Computed values

Siᵢ in zincblende SiGe (space group F-43m) (an ordered alloy, charge -1, spin 1/2, about C1 symmetry, nucleus: Si with 1 Si at 2.37 Å and 3 Ge at 2.41 to 2.42 Å, 2.92 Å from the atom with the most spin) was studied in DD-PBE0 on HSE06 geometries (remark: the state is in doubt; probably depends on the cell's size; the isotropic part lacks core polarization), where its isotropic ²⁹Si hyperfine coupling a equals -116 MHz and its axial ²⁹Si hyperfine coupling b (A∥ = a + 2b) equals -2.44 MHz.
Within r2SCAN on HSE06 geometries, Ag_Si in diamond cubic Si (space group Fd-3m) (charge 0, spin 1/2, about Cs symmetry, nucleus: Si with 3 Si at 2.33 to 2.35 Å and 1 Ag at 2.47 Å, with the most spin, mean of 2 alike) (remark: not the lowest state that a search found; not HSE06's ground state; may be spin-contaminated; sensitive to the k-mesh; rough, as it's sensitive to the k-mesh; the isotropic part lacks core polarization) is found to have an isotropic ²⁹Si hyperfine coupling a of -112 MHz and an axial ²⁹Si hyperfine coupling b (A∥ = a + 2b) of -29.8 MHz.
The (P_C + V_C) complex in 4H-SiC (4H polytype, charge 0, spin 1/2, on the hexagonal site of C and the quasi-cubic site of C, about Cs symmetry, nucleus: Si with 3 C at 1.90 to 1.92 Å, with the most spin, mean of 2 alike) was studied in DD-PBE0 on HSE06 geometries (remark: this charge is never the stable one; the isotropic part lacks core polarization), where its isotropic ²⁹Si hyperfine coupling a equals -254 MHz and its axial ²⁹Si hyperfine coupling b (A∥ = a + 2b) equals -27.5 MHz.
Ti on Si's site next to a vacancy of N in beta-Si3N4 (space group P63/m) (charge -2, spin 1/2, on the N site with 3 Si at a mean 1.74 Å, about Cs symmetry, nucleus: Si with 4 N at 1.67 to 1.75 Å, 3.02 Å from the atom with the most spin) was studied in r2SCAN on HSE06 geometries (remark: the isotropic part lacks core polarization), where its isotropic ²⁹Si hyperfine coupling a equals -15.5 MHz and its axial ²⁹Si hyperfine coupling b (A∥ = a + 2b) equals -1.38 MHz.
A vacancy of Si in α-quartz SiO2 (space group P3221) (charge -3, spin 1/2, about C1 symmetry, nucleus: Si with 4 O at 1.61 to 1.64 Å, 1.61 Å from the atom with the most spin) was studied in DD-PBE0 on HSE06 geometries (remark: HSE06, which gave the structure, may spread the hole too far; the isotropic part lacks core polarization), where its isotropic ²⁹Si hyperfine coupling a equals 44.1 MHz and its axial ²⁹Si hyperfine coupling b (A∥ = a + 2b) equals -1.83 MHz.
Within HSE06, the (C_N + V_N) complex in sinoite (Si₂N₂O) (charge +3, spin 1/2, about C1 symmetry, nucleus: Si with 1 O at 1.56 Å, 1 N at 1.64 Å and 1 C at 1.75 Å, 1.75 Å from the atom with the most spin) (remark: the isotropic part lacks core polarization) is found to have an isotropic ²⁹Si hyperfine coupling a of 55.6 MHz and an axial ²⁹Si hyperfine coupling b (A∥ = a + 2b) of -2.45 MHz.